According to WC, Hf₃Zr₂N₄ [C2/m] (remark: doubtful: it includes the strain energy of another functional's geometry) has an enthalpy of formation of -1.9 eV per atom. According to r2SCAN+D3(BJ), TiSnZrS₃Se₃ [R3] has an enthalpy of formation of -1.2 eV per atom. At the RPA@r2SCAN level, PdSe2 [P63/mmc] shows an enthalpy of formation of 0.0 eV per atom. According to DFT-r2SCAN, Cd₂HfZrN₄ [Imma] (Imma order with 46% unlike pairs) has an enthalpy of formation of -0.9 eV per atom.